When a mercury dopant on a gallium site (4-fold site) in β-Ga2O3 (space group C2/m) (doped with 12.5% mercury) is calculated with PBEsol, the total spin moment ms of the cell is 0.906 Bohr magnetons and the maximum site-projected spin moment is 0.169 Bohr magnetons.